With r2SCAN with half a core hole, we obtain for an O atom (neighbours Ga at 1.85 Å (which has 4 O), In at 2.08 Å (5 O), In at 2.09 Å (5 O)) in low-density amorphous InGaZnO$_4$ (5.53 g/cm³) (quenched, defect-free, sample ID 3, 1 eV broadening applied, energy calibrant: measured ZnO peak) (remark: not checked against measurements; a learned potential made the glass) an O K-edge XAS peak cross-section (1st of 4 peaks) of 0.98 Mb, an O K-edge XAS intensity at the top of peak 2 of 4 (as a cross section) of 0.80 Mb, an O K-edge absorption cross section at the 3rd of 4 peaks of 0.83 Mb and an O K-edge NEXAFS peak height (absolute cross section, 4th of 4 peaks) of 0.64 Mb.
With HSE06+D3(BJ)//r2SCAN+rVV10, we obtain for cluster of 6 Au atoms on freestanding single-layer MoS$_2$ with one S vacancy per 16 top-layer S sites (most favorable adsorption geometry found, cluster unreacted with the surface) (remark: the same calculation in r2SCAN+rVV10 missed its lab check; each separated part has a vacancy of its own) an energy gain per atom on clustering of isolated adatoms (positive if clustering is favourable) of -0.81 eV and a binding energy relative to separate adsorbed clusters of 4 and 2 atoms (positive if bound) of -0.26 eV.